formula; symmetry; functional; remark; mean density of states in a window of roughly ±0.4 eV centred on E_F [states/eV per atom]
trigonal W2MoCrN4; P-3m1; WC; doubtful; 0.483